Computed values

Formula, System, Functional, Remark, Mean Bader charge of H2O bound to no cations (at the polarization's negative face) [e], Mean bond length ⟨d⟩ between H2O and its 1 cation neighbour on the face with negative bound charge [Å], Mean atoms-in-molecules (AIM) charge of H2O linked to 1 cation on the negatively poled face [e]
"freestanding (001)-oriented Hf0.5Zr0.5O2 thin film 6 cation layers thick, cut from the ferroelectric orthorhombic Pca2_1 phase", "c as the polar axis, Hf layers alternating with Zr layers, 26 Å² surface cell with 4 H2O added to each side and 1 H⁺ removed from the positive side and placed on the negative side", r2SCAN+rVV10, not checked against measurements, 0.00, 2.27, -0.03